Calculated properties

* aqueous-phase [Pt(SO4)(OH)(H2O)2]−, square planar, singlet, ligand bound by 1 sulfuryl O; ligand, in any protonation state: sulfate: ωB97M-V/SMD//B3LYP-D4 with no outer waters IAO partial charge of Pt 0.87 e, IAO fragment charge of the SO4 ligand -1.57 e, mean q_IAO per H₂O ligand 0.16 e, IAO partial charge of the OH ligand -0.60 e, max q_IAO(H) 0.451 e